aqueous reaction Si(NH2)3(NHSi(NH2)3) + H3PO4 → Si(NH2)4 + Si(NH2)3(OP(O)(OH)2), undissociated molecules at 1 mol/L in pure water, no explicit solvent
functional: LC-ωPBE-D3(BJ)/SMD//B3LYP-D4
remark: checked against only a few measurements
Gibbs free energy of reaction at 25 °C: -81.9 kJ mol⁻¹

wurtzite aluminum nitride, V_Al-Si_Al, charge -2
functional: r²SCAN
remark: such values missed their lab check, which had only other elements
initial-state chemical shift of the Al 2p binding energy with respect to the defect-free host, averaged over 3 atoms located 2.6 Å from the center of the defect: -0.98 eV
defect-induced change in the 2p binding energy of one aluminum atom 2.7 Å from the center of the defect (initial-state model, relative to the perfect crystal): -1.14 eV
initial-state Al 2p ΔBE referenced to the defect-free host (1 atom, distance to defect center 3.4 Å, algebraic minimum over 2 nonequivalent sites at that distance): -1.34 eV
initial-state ΔEB(Al 2p) w.r.t. perfect crystal (one atom at r = 3.4 Å from defect center, higher-valued of 2 site types at this r): -1.18 eV
defect-induced change in the 2p binding energy of one aluminum atom 4.0 Å from the center of the defect (initial-state model, relative to the perfect crystal): -1.34 eV
initial-state Al 2p core-level binding energy shift relative to the pristine crystal, averaged over 2 atoms at 4.1 Å from the defect center (lower value of 2 inequivalent site types at that distance): -1.38 eV

extra Zn atom in amorphous phosphosilicate with eight Si per P, charge 0, mean over cells' lowest sites
functional: r²SCAN
remark: not checked against measurements; the glass is a bond-switching model
insertion energy relative to bulk Zn: 1.13 eV
solution energy with a gas-phase Zn atom as reference: -0.35 eV

Rh2Si [Pnma]
functional: r²SCAN
remark: not checked against measurements
areal ballistic conductance for transport normal to the (111) plane: 0.516 ×10¹⁵ S/m²
direction-averaged specific Sharvin conductance: 0.537 ×10¹⁵ S/m²

a regular O atom near the interface of amorphous Al2O3 on bixbyite In2O3(001), 3.0 Å into the amorphous Al2O3 from interface 1, total charge +1, reaction: O-H → H on another O, sought towards the channel's middle
functional: r2SCAN + transition-state theory with a kT/h prefactor
remark: one path at one site in one model; not checked against measurements
base-10 logarithm of the zero-point-corrected forward rate in s⁻¹ at 125 °C: 10.2
base-10 logarithm of the zero-point-corrected forward rate in s⁻¹ at 400 °C: 11.5
log10 of the backward rate constant in s⁻¹, including ZPE correction, at 125 °C: 7.1
log10 of the backward rate constant in s⁻¹, including ZPE correction, at 400 °C: 9.7

fluorinated bixbyite Y2O3(111), with 3.1 F per nm², reaction Y(acac)* + F* + Hacac(g) → Y(acac)2* + HF(g) at a top Y atom (originally bonded to 3 O and 3 F), 1.94 nm² cell
functional: RPBE//r2SCAN+rVV10
remark: not checked against measurements; a state may be metastable
reaction energy ΔE for taking up the ligand: 1.47 eV

the gas-phase reaction TiCp2F2 → TiCp2F + F
functional: a collision-limit estimate on CCSD(T)//PBE0-D3(BJ)
remark: not checked against measurements
log10 of an upper bound on the high-pressure rate constant in s⁻¹ at 200 °C: -33.3
log10 of an upper bound on the high-pressure rate constant in s⁻¹ at 300 °C: -24.4
log10 of an upper bound on the high-pressure rate constant in s⁻¹ at 400 °C: -18.1

the 180° domain wall on (11-20) in wurtzite Al0.750Sc0.250N, the armchair inversion boundary, one random arrangement of 240 sites
functional: r2SCAN+rVV10
average aluminum bond length within a domain: 1.907 angstrom
average scandium bond length within a domain: 2.062 angstrom
average aluminum bond length at the domain wall: 1.903 angstrom
average scandium bond length at the domain wall: 2.058 angstrom

amorphous phase of In-Ga-Zn-O with 1:1:4 cation stoichiometry, O atom (bonded to 1 Ga and 3 Zn; 3.57 Å from the defect) at an O vacancy (charge +2; the missing O was bonded to 1 Ga and 3 Zn; nearest metals Zn at 1.8 Å, Zn at 2.3 Å, Zn at 2.3 Å, Ga at 2.3 Å and Ga at 3.2 Å)
functional: HSE06 on r2SCAN geometries
remark: such values missed their lab check; a learned potential made the glass; includes a lasting rearrangement of the glass
electric quadrupole coupling constant C_Q of the O-17 nucleus: 1.19 MHz

Ag [Fm-3m], adsorbed atomic S on the (111) surface, unreconstructed, with the A step (close-packed, with a square microfacet), on the vicinal (557) surface with terraces 14.1 Å wide, one S per 8.6 Å of step, with S in the terrace's middle, in an fcc hollow, bonded to 3 Ag of the terrace
functional: GGA-PBEsol
remark: converged only to about 0.04 eV
work function change relative to the clean surface: 0.26 eV

gaseous ReO(OH)⁻, doublet, anion of: hydroxooxorhenium
functional: ωB97M-V//ωB97X-D3(BJ)
E_elec(S = 3/2) − E_elec(S = 1/2): 0.46 eV

single Ru adatom on one layer of pseudomorphic Ir on Cu(111)
functional: r2SCAN+rVV10
remark: this method missed its lab check on metal adatoms; functionals disagree on its spin; the added element's arrangement is assumed
adsorption energy relative to the free atom (negative = bound): -5.125 eV

bulk NiCl2 [R-3m], etch reaction NiCl2(s) + Hdmae(g) → NiCl(dmae)(g) + HCl(g) (dmae = 2-dimethylaminoethoxide)
functional: rev-vdW-DF2//r2SCAN+rVV10
remark: only r2SCAN+rVV10 has a lab check's verdict
energy of the overall reaction per atom removed: 1.74 eV

amorphous SiO2 with 4.1 OH per 100 Å² of surface, inhibitor layer of butanethiol (bound by BuSH + OH* → C4H9S* + H2O), 1.45 nm² cell
functional: HSE06-D3(BJ)//r2SCAN+rVV10
remark: r2SCAN+rVV10 missed its lab check on layers' densities and losses; one patch of a glass that a learned potential made; the full layer is unfavourable at 200 °C and 100 Pa; the slab has a lower form; this layer may not form
saturation coverage θ_sat (filled until no sites remain or further molecules gain over 0.5 eV less than the first): 3.4 molecules per nm²

the gas-phase dissociative ionization e⁻ + CHFCl2 → CFCl2 + H⁺ + 2 e⁻
functional: PBE0-D3(BJ)//ωB97X-D3(BJ)
0 K thermochemical threshold energy: 17.56 eV

borosilicate glass with four B to 15 Si (modelled as Si30B8O72), reaction B-O + HF → B-F + H-O of one molecule with one B-O bond, at one 1.36 Å bond picked as typical, with the attacked B bonded to 3 O, and the leaving O to 1 B and 1 Si at an angle of 145° to the bond
functional: transition-state theory on r2SCAN+rVV10
remark: not checked against measurements; the glass is a bond-switching model; may be several orders of magnitude too high; the attacked bond doesn't fully break; no tunnelling or back reaction
log10 of the reaction rate constant k in s⁻¹ at 25 °C, starting from the molecular precursor state beside the bond: -4.9
common logarithm of the rate per bond in s⁻¹ at sorption equilibrium with 1 bar of gas at 25 °C: -5.0

zircon-type hafnium silicate, V_O-V_Hf, charge -2
functional: r²SCAN
q_Bader(O) averaged over 2 atoms 3.2 Å from the defect center: -1.46 e
net Bader charge of one oxygen atom located 3.3 Å from the centre of the defect: -1.49 e
net Bader charge of one silicon atom located 3.3 Å from the centre of the defect: 3.19 e
q_Bader(O) averaged over 3 atoms 3.4 Å from the defect center: -1.47 e
net Bader charge of one silicon atom located 3.4 Å from the centre of the defect: 3.16 e
net Bader charge of one oxygen atom located 3.5 Å from the centre of the defect: -1.52 e

ZrF4 in its bulk form [C2/c], etch reaction ZrF4(s) + 3 H(Me2amd)(g) → ZrF(Me2amd)3(g) + 3 HF(g) (Me2amd = N,N'-dimethylacetamidinate)
functional: r2SCAN+rVV10
energy of the overall reaction per atom removed: 4.00 eV

perovskite polymorph of SrSnO3, (001) film at +1% biaxial strain, space group Pnma
functional: r2SCAN+rVV10
remark: not checked against measurements
effective coordination number (ECoN) of Sn: 6
largest tin shift from the ideal position: 0.00 angstrom
largest oxygen shift from the ideal position: 0.42 angstrom

cubic NiH (nickel hydride) [Fm-3m, no. 225]
functional: r2SCAN + Boltzmann transport with electron-phonon scattering
remark: this method missed its lab check
resistivity due to electron-phonon scattering at 295 K: 4.74 μΩ cm
phonon-limited electron mean free path at 295 K, calculated as ρλ divided by the phonon-limited resistivity: 14.7 nm

bare Al(111), O atom (bonded to 2 H, and to Al of the surface) of intact adsorbed H2O, coverage 0.91 per nm²
functional: RPBE ΔSCF on r2SCAN+rVV10 geometries
remark: its lab check passed, but had no case like this
BE(O 1s) relative to the Fermi edge with single-line experimental calibration: 534.11 eV

gas-phase conversion of MoOCl4 to MoO(HCOO)Cl3 via protonolysis by HCOOH with release of HCl
functional: transition-state theory with Eckart tunneling on CCSD(T)//ωB97X-D3(BJ)
remark: the same calculation in ωB97M-V missed its lab check on rates; overstated, as the saddle lies below the reactants; its basis overbinds saddles with such heavy atoms, so the barrier is probably too low
log10 k_HPL at 100 °C (k in cm³/molecule/s): -13.1
log10 k_HPL at 200 °C (k in cm³/molecule/s): -13.2
log10 k_HPL at 300 °C (k in cm³/molecule/s): -13.3
log10 k_HPL at 400 °C (k in cm³/molecule/s): -13.2

amorphous Si3N4 with 4.3 NH2 and 4.3 NH per nm², reaction N-H* + IiPr → N* and (IiPr·H)* (IiPr = 1,3-diisopropylimidazol-2-ylidene), 2.33 nm² cell
functional: rev-vdW-DF2//r2SCAN+rVV10
remark: not checked against measurements; its edge-sharing tetrahedra may be unusually reactive; one patch of a glass that a learned potential made; the slab has a lower form
ΔEr for forming the adsorbed products from the non-interacting reactants: -0.75 eV

solid Ru(C5H4Br)(C5H5) (C5H4Br has SMILES Brc1ccc[cH-]1), molecular crystal, space group P21/m, 2 formula units per primitive cell
functional: PBE0-D4//rev-vdW-DF2
remark: the same calculation in rev-vdW-DF2 missed its lab check on differences between like compounds
ΔE_sub (static, no vibrations): 89.1 kJ mol⁻¹
ΔH_sub(298 K): 83.8 kJ mol⁻¹
D4 dispersion correction to the static sublimation energy: 97.7 kJ mol⁻¹